First-principles data

Crystal	System	Theory	Remark	Thermodynamic transition level ε(+2/+1) relative to the valence band maximum of amorphous InGa3Zn2O8 [eV]
zinc on the hafnium site near the interface of a-HfO2 on a-InGa3Zn2O8	interface 2, depth 5.6 Å into a-HfO2, 7 oxygen neighbors	HISS	one site in one model; a metastable level in HSE06; involves a charge at which the stack's own anions bond to each other; not converged with the cell's size; the same calculation in HSE06 missed its lab check	1.90